Computed values

Q: What does PBEsol on HSE06 geometries give for N on O's site next to a vacancy of O in alpha-Al2O3 (R-3c) (charge +2, spin 1/2, about C1 symmetry, nucleus: Al with 4 O at 1.80 to 1.92 Å and 1 N at 1.92 Å, 1.92 Å from the atom with the most spin) (remark: the isotropic part lacks core polarization)?
A: The isotropic component of the aluminum-27 hyperfine interaction is -18.1 MHz and the ²⁷Al dipolar hyperfine coupling b (A∥ = a_iso + 2b) is 1.18 MHz.

Task: estimate the r2SCAN on HSE06 geometries result for a vacancy of Al in wurtzite AlN (P63mc) (charge -2, spin 1/2, about Cs symmetry, nucleus: Al with 4 N at 1.87 to 1.90 Å, 1.87 Å from the atom with the most spin, mean of 2 alike) (remark: the isotropic part lacks core polarization).
Answer: isotropic component of the aluminum-27 hyperfine interaction -28.8 MHz and ²⁷Al dipolar hyperfine coupling b (A∥ = a_iso + 2b) 0.92 MHz